Computed values

* amorphous InGaZnO4 (cooled at 3 K/ps), In atom (bonded to 6 O; 2.91 Å from the defect) at interstitial H (charge -1; as a hydroxyl; nearest metals Ga at 2.4 Å, In at 2.7 Å, Ga at 2.7 Å, In at 2.9 Å and Ga at 3.2 Å): r2SCAN meta-GGA (remark: not checked against measurements; a learned potential made the glass; it may ionize in a larger cell; metals trap two of the electrons, and in HSE06 such forms are almost never as stable as charge +1; without the cell's charged background, about 0.2 eV higher per unit of positive charge; with the core hole its sign may differ) In 1s XPS binding energy shift (initial-state approximation) referenced to the mean of all In sites in the defect-free film -0.13 eV, initial-state ΔBE(In 1s) vs. the same atom without the defect 0.22 eV
* O vacancy filled by one H in amorphous In-Ga-Zn oxide, In:Ga:Zn atomic ratio 4:1:1, 0 charge state, H–Zn and H–In bond lengths 1.67 and 2.14 Å, shortest H···O distance 2.39 Å: r2SCAN meta-GGA (remark: a learned potential made the glass) Bader net charge on hydrogen -0.50 e
* amorphous multicomponent oxide with In, Ga and Zn cations in a mole ratio of 5:1:6, O atom (bonded to 2 In and 2 Zn at 1.91 to 2.30 Å), quenched sample no. 2, free of defects: HSE06 on r2SCAN geometries (remark: such values missed their lab check; a learned potential made the glass) ¹⁷O quadrupole coupling constant (C_Q) 3.33 MHz
* 3C-SiC (space group F-43m), interstitial Ni, neutral, 1e20 defects/cm³, 300 K, relaxation-time approximation: PBEsol (partly with r2SCAN force constants) + T-matrix and Boltzmann transport (remark: the same calculation in r2SCAN missed its lab check; may not be converged in the phonon mesh) phonon frequency f_50 at 50% of the accumulated κ_ph 2.9 THz, MFP below which phonons contribute 50% of the lattice thermal conductivity 670 nm
* ligand substitution in water ([Ga(C6H4O2)(H2O)4]⁺ + C6H4O2²⁻ ⇄ [Ga(C6H4O2)2(H2O)]⁻ + 3 H2O), ligand, in any protonation state: catecholate: LC-ωPBE-D3(BJ)/SMD//B3LYP-D4 with no outer waters (remark: the same calculation in ωB97M-V/SMD missed its lab check; the method's mean absolute error on like measurements is 8.8 log units) log10 of the stability constant at 25 °C 36.6
* gas-phase dissociation InCl3(py)⁺ → InCl3 + pyridine⁺, py: pyridine: ωB97M-V//ωB97X-D3(BJ) (remark: not checked against measurements) dissociation energy at 0 K 0.83 eV
* clean Ru(0001), reaction Ru(tmm)(CO)3 → Ru(tmm)(CO)2* + CO* (Ru(tmm)(CO)3 = tricarbonyl(trimethylenemethane)ruthenium) at a full inhibitor layer of hexanethiol (bound by HexSH → C6H13S* + ½ H2; 5.7 per nm²), less one molecule per cell,, lateral cell area 1.57 nm², under 10 Pa of gas: transition-state theory on r2SCAN+rVV10 (remark: not checked against measurements; from a constrained structure, not a true saddle; the inhibitors move aside, over an unknown barrier; the top may be a constrained point on the way into the layer; with estimated vibrations) log10 of the site-normalised net rate (s⁻¹) at 150 °C, parallel reactions not considered -6.3, log10 of the site-normalised net rate (s⁻¹) at 250 °C, parallel reactions not considered -5.2, log10 of the site-normalised net rate (s⁻¹) at 350 °C, parallel reactions not considered -5.0
* amorphous multicomponent oxide with In, Ga and Zn cations in a mole ratio of 2:2:1, O atom (bonded to 2 Ga and 1 Zn; 3.71 Å from the defect) at interstitial H (charge -1; as H on metal; nearest metals In at 1.8 Å, Ga at 2.7 Å, In at 2.9 Å, Ga at 3.3 Å and Ga at 3.7 Å): r2SCAN meta-GGA (remark: such values missed their lab check; a learned potential made the glass; usually not the lowest form at this charge; includes a lasting rearrangement of the glass) ¹⁷O quadrupole coupling constant (C_Q) 5.50 MHz, EFG asymmetry parameter η 0.58
* cyclo-C(CH2CH3)(O)CCCHCHCH adsorption structure on Mo(321): RPBE//rev-vdW-DF2 (remark: the same calculation in rev-vdW-DF2 missed its lab check) E_form (ref. CH4(g), H2O(g), H2(g)) 8.38 eV
* AlMe2Cl adsorbed on β-Si3N4(0001) with 6.0 Cl and 6.0 NH per nm², coverage 0.67 per nm², reacted: split into AlCH3Cl2 (with Cl from the surface, unbound) and CH3 (on Si), 1 Al-C bond opened: ωB97M-V//r2SCAN+rVV10 (remark: not checked against measurements; counts from the monomer, though the vapour can be largely dimers; other products may be lower) E_ads for reactive adsorption from the gas phase (negative if exothermic) -1.18 eV
* Th at the fcc Ir Σ9 (221)[1-10] symmetric tilt GB, solute coverage of one atom per 0.89 nm²: DFT (PBEsol) (remark: only its sign in r2SCAN was checked against measurements) solute-induced change in the work of separation per solute atom in the Rice-Wang model, lowest-energy site on either fracture surface (negative = embrittling) -2.52 eV
* gas-phase reaction Se(OH)2 → Se(OH) + OH: a collision-limit estimate on r2SCAN-D4//PBE0-D3(BJ) (remark: not checked against measurements) upper bound on log10(k∞/s⁻¹) at 200 °C -13.0, upper bound on log10(k∞/s⁻¹) at 300 °C -7.6, upper bound on log10(k∞/s⁻¹) at 400 °C -3.9
* C2(ads) → 2 C(ads) on TaSi2(10-12) (Si termination): harmonic transition-state theory on RPBE//rev-vdW-DF2 (remark: the saddle has no imaginary mode on a rigid slab) log10 of the forward rate coefficient in s⁻¹ at 200 °C -0.8, log10 of the forward rate coefficient in s⁻¹ at 300 °C 1.7, log10 of the forward rate coefficient in s⁻¹ at 400 °C 3.4
* quartz (SiO2) (space group #154), Fe substituting for Si, lowest formation energy configuration for each q: r2SCAN meta-GGA (remark: the supercell may bias an open shell's anisotropy; not checked against measurements) lowest principal value of the force dipole tensor at defect charge q = -1, Fermi level at the top of the valence band (positive when it dilates the crystal) 1.1 eV, intermediate principal value of the elastic dipole tensor (positive = expansive) for charge state -1, Fermi level at the VBM 2.1 eV, maximum eigenvalue of the elastic dipole tensor P_ij for q = -1 and E_F = E_VBM (positive = expansive) 6.1 eV
* amorphous multicomponent oxide with In, Ga and Zn cations in a mole ratio of 3:1:2, Zn atom (bonded to 3 O and 1 H; to 4 O without the defect; 1.79 Å from the defect) at an O vacancy holding one H (charge -1; as H on metal; the missing O was bonded to 1 In, 1 Ga and 2 Zn; nearest metals Zn at 1.9 Å, Ga at 1.9 Å, Zn at 2.4 Å, In at 3.2 Å and Ga at 3.4 Å): r2SCAN meta-GGA (remark: not checked against measurements; a learned potential made the glass; it may ionize in a larger cell; metals trap two of the electrons, and in HSE06 such forms are almost never as stable as charge +1; without the cell's charged background, about 0.2 eV higher per unit of positive charge; with the core hole its sign may differ) Zn 1s XPS binding energy shift (initial-state approximation) referenced to the mean of all Zn sites in the defect-free film 0.69 eV, initial-state ΔBE(Zn 1s) vs. the same atom without the defect 0.65 eV
* a-In-Ga-O (cation ratio In:Ga = 2:1), Ga atom (bonded to 4 O at 1.83 to 1.92 Å), quenched sample no. 1, free of defects: r2SCAN with semicore states (remark: such values missed their lab check; a learned potential made the glass) C_Q (e²qQ/h) of ⁷¹Ga 16.9 MHz
* TiS (space group #187): r2SCAN + Boltzmann transport with electron-phonon scattering (remark: this method missed its lab check) ρ_ph along the a axis at 295 K 36.3 μΩ-cm, electron-phonon resistivity at 295 K along [001] 22.5 μΩ-cm, 295 K lattice-scattering resistivity ρ_ph (harmonic mean over the three principal axes) 30.1 μΩ-cm, EMFP at 295 K (ρλ product / phonon-limited resistivity) 28.5 nm
* MoSi2, [3-31]-oriented step edge on the (110) face, C11b structure, unreconstructed, one layer high, from the vicinal (2 1 -3) surface with terraces 3.4 Å wide, mean over the Si atoms with 6 neighbours within 3.13 Å: DFT (PBEsol) outward displacement from the bulk position normal to the vicinal surface -0.11 angstrom, mean signed deviation of bond lengths from their bulk values -1.1 %
* borosilicate glass with 4 B per 15 Si and one extra Ru atom, charge state q = +1, electron chemical potential at midgap, average over the cells' most stable sites: r2SCAN+rVV10 on r2SCAN geometries (remark: not checked against measurements; the glass is a bond-switching model) heat of solution relative to bulk Ru 4.80 eV, incorporation energy relative to an isolated Ru atom -1.87 eV
* gas-phase reaction Al(CH3CH(CH3)O)(CH3)2 + cyclo[OSiH2OSiH2OSiH2OSiH2] → Al(OSiH2OSiH2OSiH2OSiH2CH3)(CH3CH(CH3)O)(CH3), second reactant: a molecular model of a siloxane ring of four Si; surface modeled: silica: ωB97X-D3(BJ) (remark: the new group bends back onto the metal, which a surface may not allow) entropy of reaction at 298 K and 1 bar -228.0 J/(mol K), ΣZPE(products) − ΣZPE(reactants) 11.2 kJ mol⁻¹
* NbLiO3 (space group #161), LiNbO3-type structure, in hydrostatic tension: r2SCAN meta-GGA (remark: past the first instability in r2SCAN) stored elastic energy at 4.5% mean normal strain 52.5 meV per atom, stored elastic energy at 5% mean normal strain 62.6 meV per atom, stored elastic energy at 5.5% mean normal strain 72.8 meV per atom, stored elastic energy at 6% mean normal strain 83.5 meV per atom, stored elastic energy at 7% mean normal strain 104.4 meV per atom, stored elastic energy at 8% mean normal strain 124.9 meV per atom
* a Si vacancy near the interface of Si3N4 on Si(001), 1.1 Å into the Si from interface 2, at a site bonded to 2 N + 2 Si: HSE06 hybrid DFT (remark: one site in one model; a metastable level; includes a wider rearrangement of the stack; this method missed its lab check) ε_vert(0→-1) − E_V(Si) 1.14 eV, E_relax after vertical transition (0 → -1) 0.63 eV, ε_vert(-1→0) − E_V(Si) 0.01 eV, E_relax after vertical transition (-1 → 0) 0.51 eV, mass-weighted displacement ΔQ between charge states 0 and -1 3.9 amu^½ Å
* the reaction CH3N(CH2)CH3* → CH3N(CH2)CH2* + H* on Al/Ir-terminated IrAl(110): RPBE//rev-vdW-DF2 E_TS − E_IS, with the adsorbed reactant as initial state 0.67 eV
* zinc-blende Ge0.5Si0.5 (space group #216), K substituting for Ge: r2SCAN meta-GGA (remark: this charge state isn't settled) potassium Bader net charge at a total defect charge of -2 0.65 e